First-principles data

| crystal | space group | method | net magnetization [μB per atom] |
|---|---|---|---|
| RbCuRhCl6 | C2 | r²SCAN+U+rVV10 | 0.1 |
| Sc2Co3Si | R-3m | DFT (r2SCAN) | 0.4 |
| LiV(PO4)F | P-1 | r²SCAN+U | 0.0 |
| TlPa2Cl8 | P-1 | r²SCAN+rVV10 | 0.3 |